{"compound": "interstitial oxygen in amorphous indium gallium zinc oxide (In:Ga:Zn = 3:1:1)", "system": "site that forms a peroxide in charge state 0, with one O bonded to Ga at 2.08 Å and In at 2.11 Å and the other to In at 2.18, 2.24 and 2.43 Å", "method": "HSE06 hybrid DFT", "remark": "a learned potential made the glass; not checked against measurements, and a related check on crystals missed; a single hole may be bound too weakly; one site in one model; a lower form of another sort isn't counted", "effective electron–electron correlation energy U [eV]": -0.50}
{"compound": "interstitial O in amorphous InGaZnO4", "system": "at a site where it rests at charge 0 as a peroxide ion, with O bonded to Ga at 1.91 Å, In at 2.63 Å, and O bonded to In at 2.17 Å, In at 2.24 Å", "method": "HSE06 (relaxed in HSE06)", "remark": "a learned potential made the glass; not checked against measurements, and a related check on crystals missed; one site in one model; includes a lasting rearrangement of the glass; a lower form of another sort isn't counted", "effective electron–electron correlation energy U [eV]": -1.17}
{"compound": "interstitial carbon near the interfaces of SiO2 on the polar basal faces of 4H-SiC", "system": "depth 0.5 Å in 4H-SiC, interface 1, (0001) Si-face 4H-SiC against SiO2, 2 C + 1 Si coordinated (charge +2), 1 C + 3 Si coordinated (charge -2)", "method": "TASK", "remark": "one site in one model; a lower state of another sort isn't counted; its depth differs with its charge; the same calculation in HSE06 missed its lab check", "effective correlation energy U (negative for negative-U behavior), charge state -1 [eV]": 0.96}
{"compound": "N on O's site in amorphous In-Ga-Zn oxide (In:Ga:Zn = 1:2:1)", "system": "at an O site originally bonded to Ga at 1.84 Å, Ga at 1.93 Å, In at 2.10 Å, Zn at 2.30 Å", "method": "HSE06 (relaxed in HSE06)", "remark": "a learned potential made the glass; not checked against measurements, and a related check on crystals missed; one site in one model", "effective electron–electron correlation energy U [eV]": -1.17}
{"compound": "holes self-trapped as a peroxide in the +2 charge state in amorphous indium zinc oxide (In:Zn atomic ratio 5:1)", "system": "on atoms within a few Å of an O site at the VBM, initially bonded to Zn (1.90 Å), In (2.09 Å) and In (2.22 Å)", "method": "HISS", "remark": "a learned potential made the glass; not checked against measurements, and a related check on crystals missed; a single hole may be bound too weakly; one site in one model", "effective electron–electron correlation energy U [eV]": -1.02}
{"compound": "N dopant at the O site of amorphous In-Zn-O with cation ratio In:Zn = 2:1", "system": "at an O site originally bonded to Zn at 1.87 Å, In at 2.04 Å, Zn at 2.05 Å", "method": "HISS", "remark": "a learned potential made the glass; not checked against measurements, and a related check on crystals missed; a single hole may be bound too weakly; one site in one model", "effective electron–electron correlation energy U [eV]": 0.48}
{"compound": "interstitial H near the interface of SiO2 on Si(111)", "system": "9.0 Å into the Si from interface 2, bonded to 2 Si at charge +1, bonded to 1 Si at charge -1", "method": "TASK", "remark": "one site in one model; the same calculation in HSE06 missed its lab check", "effective correlation energy U (negative for negative-U behavior), charge state 0 [eV]": -0.18}
{"compound": "self-trapped holes (a peroxide at charge +2) in amorphous In-Ga-Zn oxide (In:Ga:Zn = 1:3:6)", "system": "on atoms within a few Å of an O site at the top of the valence band, originally bonded to Zn at 1.96 Å, Zn at 1.96 Å, Zn at 2.02 Å, Zn at 2.04 Å", "method": "HSE06 (relaxed in HSE06)", "remark": "a learned potential made the glass; not checked against measurements, and a related check on crystals missed; one site in one model; a lower form of another sort isn't counted", "effective electron–electron correlation energy U [eV]": -0.84}
{"compound": "Ga-on-Hf substitutional defect near the amorphous HfO2/amorphous InGaZn4O7 heterointerface", "system": "0.7 Å from interface 1 in a-HfO2, coordinated by 5 O", "method": "HSE06 hybrid DFT", "remark": "one site in one model; this method missed its lab check", "effective correlation energy U (negative for negative-U behavior), charge state 0 [eV]": -0.43}
{"compound": "N dopant at the O site of amorphous In-Zn-O with cation ratio In:Zn = 1:1", "system": "at an O position whose bonds to In were 2.10, 2.14, 2.17 and 2.18 Å long before the defect was created", "method": "DD-PBE0", "remark": "a learned potential made the glass; not checked against measurements, and a related check on crystals missed; a single hole may be bound too weakly; one site in one model", "effective electron–electron correlation energy U [eV]": -0.99}
{"compound": "interstitial oxygen in amorphous indium gallium zinc oxide (In:Ga:Zn = 3:1:2)", "system": "site hosting a peroxide anion at net defect charge 0, cation–O distances 1.89 Å (Ga) and 2.25 Å (In) for one atom, 2.29 and 2.31 Å (both In) for the other", "method": "HSE06 (relaxed in HSE06)", "remark": "a learned potential made the glass; not checked against measurements, and a related check on crystals missed; one site in one model; a lower form of another sort isn't counted", "effective electron–electron correlation energy U [eV]": -1.87}
{"compound": "vacant N site near the interface of Si3N4 on both polar faces of Al0.25Ga0.75N", "system": "2.3 Å from the N-face Al0.25Ga0.75N (000-1) interface (interface 2) into the amorphous Si3N4, bonded to 3 Si", "method": "r2SCAN meta-GGA", "remark": "one site in one model; a nearby site is lower; a lower state of another sort isn't counted; the defect moves or rebonds away from this site; not converged with the cell's size; the same calculation in HSE06 missed its lab check", "effective correlation energy U (negative for negative-U behavior), charge state 0 [eV]": -0.60, "effective correlation energy U (negative for negative-U behavior), charge state -1 [eV]": 2.95}
{"compound": "V_O near the a-Al2O3/a-InGaZn4O7 interface", "system": "3.0 Å from interface 2 in a-Al2O3, coordinated by 3 Al", "method": "HSE06 hybrid DFT", "remark": "one site in one model; includes a wider rearrangement of the stack; not converged with the cell's size; a lower structure may be missing; this method missed its lab check", "effective correlation energy U (negative for negative-U behavior), charge state +1 [eV]": -1.37}